{"formula": "BaAgO2", "sg": "P4/mmm", "case": "Ca substituting for Ba, 12.5% Ca", "xc": "r²SCAN", "a-axis length [angstrom]": 4.258, "lattice constant c [angstrom]": 3.599, "mean dopant-site bond length (CN = 8) [angstrom]": 2.632, "per-atom volume change ΔV/V_0 [%]": -2.484}